gaseous WCl3, name: tungsten trichloride; ωB97X-D3(BJ); ZPE 0.095 eV
gaseous GeH2(CO)⁻, doublet, anion of: carbonyldihydridogermanium; ωB97X-D3(BJ); ZPE 0.522 eV; minimum harmonic frequency ω<sub>min</sub> 159 1/cm; highest harmonic frequency 1872 1/cm